Computed values

r2SCAN+rVV10 run on P21/c HfO2 co-doped with 6.25% Sc on the cation sublattice and 3.12% F on the anion sublattice, stress-free, one quasi-random Hf30Sc2O62F2 cell (remark: not checked against measurements) finished: bulk modulus (Voigt–Reuss–Hill average) = 196 GPa, arithmetic mean of the Voigt and Reuss shear moduli = 102 GPa
HSE06//r2SCAN+rVV10 run on (10-10) face of beta-Si3N4, initially unpassivated, after 6.0 N per square nanometer are each substituted with 3 F, reaction N(surface) + 3 HF(g) → 3 F(surface) + NH3(g), 1.32 nm² cell (remark: not checked against measurements; a rebuilt layer, which a real surface needn't reach) finished: avg. reaction energy, zero to current coverage = -4.93 eV, mean ΔE_rxn from 4.5 nm⁻² up to this coverage = -2.77 eV
DFT-r2SCAN run on AlN (P6_3mc, No. 186), ordered P-for-N substitution (1 per 8 N sites), wurtzite structure, neutral Al8N7P cell of symmetry P3m1, in tension along [0001], other stresses relaxed finished: volumetric strain at a tensile strain of 11.9% = 8.5 %, volumetric strain at a tensile strain of 12.5% = 9.1 %
r2SCAN+rVV10 run on wz-Al0.75Sc0.25N with a cation-site La concentration of 8.33%, stress-free, one quasi-random Al32Sc12La4N48 cell, lowest unconstrained path found for polarization reversal in 48 formula units (remark: not checked against measurements) finished: ΔE_sw (switching barrier) = 59.9 meV per formula unit
B2GP-PLYP-D3(BJ)//ωB97X-D3(BJ) run on Bi–S bond scission on electron attachment to gas-phase BiS giving Bi⁻ and neutral S (remark: not checked against measurements) finished: E_th (thermochemical, 0 K) = 2.22 eV
r2SCAN+rVV10 run on polar orthorhombic ZrO2 (space group Pca2_1) with compensating V_O on 3.12% of O sites and Sr on 6.25% of cation sites, the dopants filling adjacent cation planes normal to the b axis in turn, stress-free, Zr30Sr2O62 cell, lowest unconstrained path found for polarization reversal in 32 formula units (remark: not checked against measurements) finished: ΔE_sw (switching barrier) = 48.5 meV per formula unit
r2SCAN+rVV10 run on freestanding (101)-oriented tetragonal HfO2 (P42/nmc) thin film with a thickness of 2 cation layers, indexed on a 3.6 × 3.6 × 5.2 Å cell, with 4 H2O taken up on each face per 45 Å² cell (remark: not checked against measurements) finished: E(parent bulk) − E(monoclinic P21/c bulk) = 127.8 meV per cation
CCSD(T)//ωB97X-D3(BJ) run on gas-phase dissociation TeH(iPr) → Te(iPr) + H (remark: not checked against measurements; a structure keeps a stray imaginary mode) finished: bond dissociation energy at 0 K = 2.71 eV
DFT-r2SCAN run on In2O3 with an amorphous structure, In atom (bonded to 4 O at 2.04 to 2.12 Å), defect-free, quenched sample 3 (remark: such values missed their lab check, which had only other elements; a learned potential made the glass) finished: C_Q (e²qQ/h) of ¹¹⁵In = 186 MHz, quadrupolar asymmetry parameter η_Q = 0.69
PBEsol on rescaled r2SCAN geometries run on cubic Ta (Im-3m, No. 229), free-standing (110) nanofilm (thickness 1.17 nm), 5 atomic layers, 300 K, current along [001] (remark: not checked against measurements) finished: Sharvin conductance per unit width with E_F shifted by -0.2 eV = 27.4 G₀/nm, Sharvin conductance per unit width with E_F shifted by -0.1 eV = 25.5 G₀/nm, Sharvin conductance per unit width with E_F shifted by +0.1 eV = 23.3 G₀/nm, Sharvin conductance per unit width with E_F shifted by +0.2 eV = 22.6 G₀/nm
rev-vdW-DF2 run on OH-terminated α-cristobalite SiO2(101) with 4.9 single Si-OH groups per nm², band of the O-H stretch of OH bonded to Si (3 modes per cell) at the reacting site before the step O-H* + Si(nPr)(OMe)3 → O-Si(nPr)(OMe)2* + MeOH, 1.6 nm² cell finished: mean bond distance of the stretching bonds = 0.976 Å
PBE0-D4//rev-vdW-DF2 run on solid C4H11ClGe (SMILES [CH3][Ge]([CH3])([CH3])[CH2]Cl), molecular crystal, space group Pna21, 4 formula units per primitive cell, hypothetical packing copied from the Si analogue (remark: the same calculation in rev-vdW-DF2 missed its lab check on differences between like compounds) finished: static energy of sublimation ΔE_sub, phonons and molecular vibrations excluded = 56.8 kJ mol⁻¹, solid-to-gas enthalpy change at 298 K = 51.7 kJ mol⁻¹, van der Waals (D4) contribution to the static-lattice sublimation energy = 56.0 kJ mol⁻¹
HSE06 (partly with r2SCAN force constants) + T-matrix and Boltzmann transport run on zinc-blende GaSb (F-43m), B on Sb's site, charge -2, no free-carrier scattering, 1e20 defects/cm³ (remark: the same calculation in r2SCAN missed its lab check on dopants that give free carriers; the defect's scattering is probably a little low) finished: lattice thermal conductivity κ_L at 300 K including only the force-constant perturbation of the defect = 31.1 W/(m K)
HSE06 ΔSCF on r2SCAN geometries run on ZnO, H_i–Vac_Zn pair, charge -1, atom: O with 3 Zn at 1.90 Å, 2.1 Å from the defect (remark: such values missed their lab check) finished: binding-energy shift of the O 1s photoemission peak from its position in the defect-free material = -1.47 eV
DFT-r2SCAN run on amorphous In-Ga-Zn-O (In:Ga:Zn = 1:3:6), O atom (bonded to 2 In and 1 Zn; 3.27 Å from the defect) at an O vacancy holding two H (charge 0; as two H on metals; the missing O was bonded to 1 In, 1 Ga and 1 Zn; nearest metals Ga at 2.2 Å, Zn at 2.2 Å, In at 2.3 Å, Zn at 3.3 Å and Zn at 3.5 Å) (remark: such values missed their lab check; a learned potential made the glass) finished: ¹⁷O quadrupolar coupling constant C_Q = 4.36 MHz, quadrupolar asymmetry parameter η_Q = 0.78
ωB97M-V/SMD//B3LYP-D4 run on first transition state of Ge-Si bond breaking in the aqueous etching of SiGe by HF (modeled with the GeH(SiH3)(OH)-SiH3 cluster), 3 further explicit waters, etchant at 1 mol/L, associative path; at this point: Ge-F forms and 4 H transfers finished: Ge-Si Wiberg bond order (bond to the leaving group) = 0.97, q_IAO(central Ge) = 0.50 e, leaving-silicon IAO charge = 0.44 e, Wiberg bond index of the forming Ge–F bond = 0.22
detailed balance with unit sticking on optB88-vdW//rev-vdW-DF2 run on SiCl4 adsorbed on Cu(111) (remark: the same calculation in rev-vdW-DF2 missed its lab check on binding energies) finished: log₁₀ of the desorption rate coefficient in s⁻¹ at 200 °C = 10.8, log₁₀ of the desorption rate coefficient in s⁻¹ at 300 °C = 11.6, log₁₀ of the desorption rate coefficient in s⁻¹ at 400 °C = 12.1
PBEsol (partly with r2SCAN force constants) + T-matrix and Boltzmann transport run on Si, substitutional vanadium impurity, charge -1, 2 unpaired electrons, no free-carrier scattering, 1e20 defects/cm³ (remark: the same calculation in r2SCAN missed its lab check on dopants that give free carriers; leaves out scattering by the defect's spin or reorientation; from a small supercell, whose images affect the defect strongly) finished: average inverse phonon lifetime due to defects at 1 THz = 0.34 ns⁻¹, average inverse phonon lifetime due to defects at 1.5 THz = 2.1 ns⁻¹, average inverse phonon lifetime due to defects at 2 THz = 11 ns⁻¹, average inverse phonon lifetime due to defects at 3 THz = 210 ns⁻¹, average inverse phonon lifetime due to defects at 4 THz = 150 ns⁻¹, average inverse phonon lifetime due to defects at 6 THz = 100 ns⁻¹
DFT-r2SCAN run on H_i near the a-HfO2/a-Al2O3 interface, 4.5 Å into the amorphous HfO2 from interface 2, bonded to 1 O at charge +1, bonded to 2 Hf at charge -1 (remark: one site in one model; shallow levels aren't counted) finished: lowest-formation-energy charge state with the Fermi level at the valence band edge of amorphous HfO2 = 1 e, most stable charge state when E_F lies at the CBM of a-HfO2 = -1 e
LC-ωPBE-D3(BJ)/SMD//B3LYP-D4 with no outer waters run on the aqueous equilibrium [Ni(H2O)6]²⁺ + C3H3N2⁻ ⇌ [Ni(C3H4N2)(OH)(H2O)4]⁺ + H2O, ligand, in any protonation state: pyrazole (remark: the same calculation in ωB97M-V/SMD missed its lab check; the method's mean absolute error on like measurements is 8.8 log units) finished: log10 of the stability constant at 25 °C = 15.6
PBE0-D3(BJ)//ωB97X-D3(BJ) run on Cl⁻ + SiBrI⁺ ion-pair channel of gas-phase SiClBrI under electron impact (remark: not checked against measurements) finished: E_th (thermochemical, 0 K) = 8.35 eV
r2SCAN+rVV10 run on Pca2₁ Hf0.5Zr0.5O2 with 6.25% Mn on cation sites, compensated by vacancies on 3.12% of O sites, stress-free, one quasi-random Hf15Zr15Mn2O62 cell, lowest unconstrained path found for polarization reversal in 32 formula units (remark: not checked against measurements) finished: ΔE_sw (switching barrier) = 32.8 meV per formula unit
PBE0-D3(BJ)//ωB97X-D3(BJ) run on the gas-phase dissociative ionization e⁻ + CF3OCHF2 → CF3O + CHF2⁺ + 2 e⁻, parent molecule: difluoromethyl trifluoromethyl ether finished: E_th (thermochemical, 0 K) = 13.08 eV
scalar-relativistic ωB97M-V run on free pair of neutral zinc and silver atoms, lowest electronic state found, spin-unrestricted (remark: unlike r2SCAN's) finished: N_α − N_β at R = 0.5 Å = 1
transition-state theory on optB88-vdW//r2SCAN+rVV10 run on bare W(110) surface, reaction Mo(NtBu)2(NMe2)2 → Mo(NtBu)2(NMe2)* + NMe2* (Mo(NtBu)2(NMe2)2 = bis(tert-butylimido)bis(dimethylamido)molybdenum), 1.48 nm² cell, gas at 10 Pa (remark: r2SCAN+rVV10 missed its lab check on sticking probabilities; a higher saddle may lie on the way; the saddle may be that of another motion) finished: common logarithm of the net per-site reaction rate in s⁻¹ at 150 °C, competition from other reactions ignored = 4.2, common logarithm of the net per-site reaction rate in s⁻¹ at 250 °C, competition from other reactions ignored = 4.1, common logarithm of the net per-site reaction rate in s⁻¹ at 350 °C, competition from other reactions ignored = 4.1, common logarithm of the net per-site reaction rate in s⁻¹ at 450 °C, competition from other reactions ignored = 4.0
harmonic transition-state theory on RPBE//rev-vdW-DF2 run on reaction Ti(CH3CH(CH3)O)2* → Ti(CH3CH(CH3)O)(CH3C(CH3)O)* + H* on Si-terminated C54-TiSi2(111) (remark: the barrier may be too low, as DFT didn't follow the whole path) finished: log10 of the forward rate constant in s⁻¹ at 200 °C = 1.3, log10 of the forward rate constant in s⁻¹ at 300 °C = 3.4, log10 of the forward rate constant in s⁻¹ at 400 °C = 5.0, log10 of the backward rate constant in site⁻¹ s⁻¹ at 300 °C and unit coverages = 6.2
transition-state theory on rev-vdW-DF2//r2SCAN+rVV10 run on amorphous TiO2 surface with an OH density of 4.1 nm⁻², tetrakis(dimethylamido)hafnium adsorbed on a full inhibitor layer of bis(dimethylamino)dimethylsilane (bound by SiMe2(NMe2)2 + H* → SiC4H12N* + C2H7N; 2.0 per nm²), 1.46 nm² cell, gas at 10 Pa (remark: not checked against measurements; one patch of a glass that a learned potential made; with estimated vibrations) finished: log10 θ_eq of the intact molecule at 250 °C, neglecting reactions = -8.8
DFT-r2SCAN run on a-GaZnO (Ga:Zn = 1:5), O atom (neighbours Ga at 1.92 Å (which has 5 O), Zn at 1.95 Å (4 O), Zn at 2.02 Å (4 O), Zn at 2.15 Å (5 O)), defect-free, quenched sample 1 (remark: not checked against measurements; a learned potential made the glass) finished: O 1s BE shift (initial state only) vs. mean O BE of the defect-free film = 0.26 eV
ωB97M-V//PBE0-D3(BJ) run on the gas-phase reaction TiCp(OiPr)3 → TiCp(OiPr)2 + OiPr (remark: not checked against measurements) finished: BDE_298 = 342.9 kJ mol⁻¹, ΔG (298 K, 1 bar) = 285 kJ mol⁻¹, ΔG (500 K, 1 bar) = 244 kJ mol⁻¹, ΔG (700 K, 1 bar) = 203 kJ mol⁻¹
B2GP-PLYP-D3(BJ)//ωB97X-D3(BJ) run on gas-phase ion-pair formation e⁻ + SnMe3Et → SnMe2Et⁺ + CH3⁻ + e⁻ (remark: not checked against measurements) finished: E_th (thermochemical, 0 K) = 9.18 eV
RPBE//rev-vdW-DF2 run on reaction H2O* + O* → 2 OH* on Ni-terminated δ-Ni2Si(100) (axes b < a < c) finished: activation energy relative to the separately adsorbed reactants = 0.56 eV
transition-state theory on optB88-vdW//r2SCAN+rVV10 (no better than guessing on published processes) run on bare W(110) versus amorphous SiO2 with 4.1 OH per nm², initial uptake of MoOCl4 after the inhibitor aniline (100 Pa; a layer with a one-molecule gap in each cell wherever it stays), precursor at 10 Pa (remark: r2SCAN+rVV10 missed its lab check on sticking probabilities; first steps on ideal surfaces, not a film's selectivity; one patch of a glass that a learned potential made; the slab has a lower form; this approach missed its lab check on selectivity; uptake on W(110) may be too high) finished: decadic logarithm of the uptake rate ratio r(W(110))/r(SiO2) at 250 °C = 1.1, decadic logarithm of the uptake rate ratio r(W(110))/r(SiO2) at 400 °C = 1.9, decadic logarithm of the uptake rate ratio r(W(110))/r(SiO2) at 550 °C = 2.4